zinc-blende indium(III) phosphide, interstitial H complexed with interstitial H, charge 0, D2d symmetry, local vibrational mode: the 2nd highest of 3, mainly a rattling of the whole H2 molecule, 2-fold degenerate by HSE06 at r2SCAN's lattice => harmonic wavenumber for a supercell of 64 lattice sites with single-k-point sampling 708 1/cm
single W_Si defect in the first atomic layer of TiSi(210) (Si/Ti termination), unit-cell axes b < c < a by rev-vdW-DF2 (remark: this method missed its lab check on pure metals) => energy to replace one silicon atom with tungsten using the elemental solids as reservoirs 3.37 eV, energy change on moving the impurity to this site from an equivalent site 5.0 Å below the surface 0.20 eV
a-InGaZnO (In:Ga:Zn = 1:4:1), O atom (bonded to 3 Ga; 3.06 Å from the defect) at interstitial H (charge -1; as a hydroxyl; nearest metals Ga at 2.4 Å, Ga at 2.4 Å, Ga at 2.5 Å, In at 2.6 Å and Ga at 2.8 Å) by r2SCAN meta-GGA (remark: not checked against measurements; a learned potential made the glass; metals trap two of the electrons, and in HSE06 such forms are almost never as stable as charge +1; includes a lasting rearrangement of the glass; without the cell's charged background, about 0.2 eV higher per unit of positive charge; with the core hole its sign may differ) => O 1s binding energy shift without final-state effects, relative to the O average in the defect-free film 0.27 eV, initial-state O 1s core-level shift (CLS) from the same atom's binding energy in the pristine structure 0.66 eV
formation of [Au(C₂H₃O₂)₂]⁻ from [Au(C₂H₃O₂)(H₂O)] and C₂H₃O₂⁻ in aqueous solution with release of H₂O, ligand, in any protonation state: acetate by ωB97M-V/SMD//B3LYP-D4 with 12 explicit outer waters (remark: this method missed its lab check; the method's mean absolute error on like measurements is 2.5 log units) => log10 of the stability constant at 25 °C 1.6, standard reaction Gibbs energy at 25 °C -9.2 kJ/mol
2H-MoTe2 (P63/mmc), Ir on Mo's site by r2SCAN+rVV10 => nearest-neighbor Ir-Te distance (charge state +1) 2.60 Å, Ir off-site displacement, q = +1 0.34 Å
glassy Ga₂O₃, O atom (bonded to 3 Ga; 3.68 Å from the defect) at an O vacancy with one H 3.0 Å away (charge -1; as H on metal; the missing O was bonded to 3 Ga; the metals nearest to the vacant site are Ga at 1.0 Å, Ga at 1.8 Å, Ga at 2.5 Å, Ga at 3.0 Å and Ga at 3.2 Å) by HSE06 on r2SCAN geometries (remark: such values missed their lab check; a learned potential made the glass; metals trap two of the electrons; includes a lasting rearrangement of the glass; the sign means little, as η is near 1) => ¹⁷O quadrupolar coupling constant C_Q 4.55 MHz
a-GaZnO (Ga:Zn = 1:2), O atom (bonded to 2 Ga and 1 Zn at 1.81 to 1.97 Å), defect-free quenched configuration #3 by HSE06 on r2SCAN geometries (remark: such values missed their lab check; a learned potential made the glass; the sign means little, as η is near 1) => ¹⁷O quadrupolar coupling constant C_Q -5.40 MHz
a-InGaO (In:Ga = 1:1), O atom (bonded to 1 In and 2 Ga; 2.74 Å from the defect) at an O vacancy holding one H (charge -1; as H on metal; the missing O was bonded to 2 In and 2 Ga; nearest metals Ga at 2.3 Å, In at 2.3 Å, Ga at 2.5 Å, In at 2.7 Å and Ga at 2.8 Å) by r2SCAN meta-GGA (remark: not checked against measurements; a learned potential made the glass; it may ionize in a larger cell; metals trap two of the electrons, and in HSE06 such forms are almost never as stable as charge +1; without the cell's charged background, about 0.2 eV higher per unit of positive charge; with the core hole its sign may differ) => O 1s binding energy shift without final-state effects, relative to the O average in the defect-free film -0.20 eV, initial-state O 1s core-level shift (CLS) from the same atom's binding energy in the pristine structure -0.17 eV
the reaction NH* → H* + N* on Al-terminated Ni2Al3(10-11) by r2SCAN+rVV10//rev-vdW-DF2 (remark: the same calculation in rev-vdW-DF2 missed its lab check) => transition-state energy relative to the adsorbed reactant 1.52 eV
alpha-aluminum oxide (R3̄c, No. 167), substitutional Mo on the Al site, total magnetization (μB): 3 for q = 0, 2 for q = -1 by HSE06 hybrid DFT (remark: such values missed their lab check) => lattice relaxation energy in charge state 0, starting from the relaxed structure of charge state -1 1.24 eV, Huang–Rhys factor S for relaxation in charge state 0 from the geometry of charge state -1 16, effective mode energy in charge state 0, one-dimensional 0/-1 configuration coordinate 66 meV, lattice relaxation energy in charge state -1, starting from the relaxed structure of charge state 0 1.09 eV, Huang–Rhys factor S for relaxation in charge state -1 from the geometry of charge state 0 15, effective mode energy in charge state -1, one-dimensional 0/-1 configuration coordinate 63 meV
the reaction SiH3I* → SiH2I* + H* on Sc/Si-terminated ScSi(010) (axes c < a < b) by harmonic transition-state theory on rev-vdW-DF2 (remark: this method missed its lab check on barriers; the path may rise further; the barrier may be far too high, as the path may not begin at the reactant's lowest pose; it probably has a faster way to split; only an estimate, as no saddle converged) => log10 of the fraction of gas-phase collisions with the surface that lead to reaction at 300 °C 0.0
reaction Ir(acac)(CO)2* + O* → Ir(CH3C(O)CC(CH3)O)(CO)2* + OH* on Ir(211) precovered with 7.7 O per nm², 1.82 nm² cell, acac: acetylacetonate by rev-vdW-DF2 (remark: this method missed its lab check on clean surfaces' barriers) => transition-state destabilisation relative to the clean surface, both energies referenced to the gas (positive = less stable) 1.68 eV
clean Si(001)-2×1, band of the umbrella of CH3 bonded to Si (one mode per cell) at the reacting site after the step SiH3CH3(g) → SiH2CH3* + H* (at the two atoms of one dimer (bare Si and bare Ge)), 2.4 nm² cell by rev-vdW-DF2 (remark: not checked against measurements; the product may have lower forms) => absolute IR intensity A per cell (E-field perpendicular to the surface) 0.1 km/mol
aqueous reaction HF + C2H8O2Si2 (SMILES O[Si]1(O)C[SiH2]C1) → SiF(OH)2(CH2SiH2CH3), 1 M in pure H2O, no dissociation, no explicit solvent waters by DLPNO-CCSD(T)/CBS//B3LYP-D4 plus ωB97M-V/SMD solvation (remark: checked against only a few measurements; the continuum hydrates HF too weakly) => G(products) − G(reactants) at 25 °C -191.0 kJ/mol
surface reaction SiH₂OC(CH₃)(CHC(CH₃)(O))_ads → acac_ads + SiH₂_ads on Rh(100), acac: acetylacetonate by harmonic transition-state theory on optB88-vdW//rev-vdW-DF2 (remark: the same calculation in rev-vdW-DF2 missed its lab check on barriers; the saddle is mainly another motion than the bond's breaking; a reactant or product has no intact minimum; further bonds break past the saddle) => log10 of the forward rate constant in s⁻¹ at 200 °C 11.8, log10 of the forward rate constant in s⁻¹ at 300 °C 12.0, log10 of the forward rate constant in s⁻¹ at 400 °C 12.1
single Mg adatom on Ge(100)-(2×1):H (1 H per Ge dimer atom) by GGA-PBEsol (remark: the same calculation in r2SCAN+rVV10 missed its lab check on barriers) => minimum activation energy for surface diffusion by hopping 0.328 eV, activation energy for surface diffusion by hopping, second-lowest-barrier direction 0.381 eV
aluminium phosphide (AlP) (F4̄3m, No. 216), Cd substituting for Al at the Al core of a 30° Shockley partial, Burgers vector 1/6⟨112⟩, line along ⟨110⟩, glide plane (111), core structure: glide set, with its core atoms paired along the line, one defect per 15.5 Å of line by HSE06 on r2SCAN geometries (remark: not checked against measurements; includes the potential of a charged line, which depends on the cell) => charge transition level ε(+1/-1) at the dislocation core, relative to the bulk VBM 1.80 eV
wurtzite aluminum nitride, substitutional Y on the Al site complexed with substitutional Li on the Al site, charge -1, spin 1/2, about Cs symmetry, nucleus: N with 2 Al at 1.84 Å, 1 Y at 2.16 Å and 1 Li at 2.18 Å, with the most spin by HSE06 hybrid DFT => p-orbital spin population in the atom's PAW sphere 0.467 electrons
rutile germania (P4₂/mnm, No. 136), substitutional Co on the Ge site, charge -2, spin 3/2, about D2h symmetry, nucleus: Co with 6 O at 2.01 Å, part of the defect and with the most spin by DD-PBE0 on HSE06 geometries (remark: not checked against measurements) => CQ(⁵⁹Co) -139 MHz
the reaction CCHCHCHCHC* → CCHCHCHCC* + H* on Pt(111) by harmonic transition-state theory on r2SCAN+rVV10//rev-vdW-DF2 (remark: the same calculation in rev-vdW-DF2 missed its lab check on barriers) => log10 of the forward rate constant in s⁻¹ at 200 °C 1.7, log10 of the forward rate constant in s⁻¹ at 300 °C 3.7, log10 of the forward rate constant in s⁻¹ at 400 °C 5.1, log10 of the backward rate constant in site⁻¹ s⁻¹ at 300 °C and unit coverages 4.1
Zn₂SiO₄ with an amorphous structure, reaction Zn-O + H2 → Zn-H + H-O of one molecule with one Zn-O bond, for one 3.4 Å bond chosen for a low-energy transition state, attacked Zn bonded to 3 O, leaving O bonded to 1 Si and 1 Zn at 107° and 120° to that bond by PBE0-D3(BJ) on r2SCAN+rVV10 geometries (remark: not checked against measurements; a learned potential made the glass; other bonds change too; the search is unsure in glasses with a metal; counted from a lower form of the glass) => insertion energy of the intact molecule from the gas phase to a site beside the bond in the empty glass -0.11 eV
a-InGaZnO (In:Ga:Zn = 2:1:2), Zn atom (bonded to 4 O; 2.49 Å from the defect) at interstitial H (charge +1; as a hydroxyl; nearest metals Zn at 2.5 Å, Ga at 2.5 Å, Zn at 2.5 Å, In at 2.7 Å and In at 2.7 Å) by r2SCAN meta-GGA (remark: not checked against measurements; a learned potential made the glass; includes a lasting rearrangement of the glass; without the cell's charged background, about 0.2 eV higher per unit of positive charge; with the core hole its sign may differ) => Zn 1s binding energy shift without final-state effects, relative to the Zn average in the defect-free film -0.03 eV, initial-state Zn 1s core-level shift (CLS) from the same atom's binding energy in the pristine structure 0.29 eV
bare (110) face of In₀.₅Ga₀.₅As, O atom (bonded to As and 2 Ga of the surface) of reacted O3 (split into O2 (on As and Ga) and O (on As and Ga)), adsorbate coverage of 0.69 per nm² by r2SCAN ΔSCF on r2SCAN+rVV10 geometries (remark: its lab check passed, but had no case like this; the alloy is an ordered stand-in; other products may be lower) => O 1s BE (vs. E_vac of the adsorbate-free surface, one-point calibration to experiment) 535.56 eV
Al(CH₃CH(CH₂)CH₃)2(CH₂CHCH₂)* → Al(CH₃CH(CH₂)CH₃)2* + CH₂CHCH₂* over Al-terminated NiAl(100) by RPBE//rev-vdW-DF2 (remark: the top lies below the separated reactants or products) => transition-state energy relative to the adsorbed reactant -0.04 eV, apparent activation energy relative to the gas-phase reactant -1.17 eV